Computed values

At the HSE06 level, Fe substituting for Co in Co4B6O13 (space group I-43m) (1 in 8) (remark: not the ground state; doubtful: it includes the strain energy of another functional's geometry) shows a substitution energy of 0.58 eV.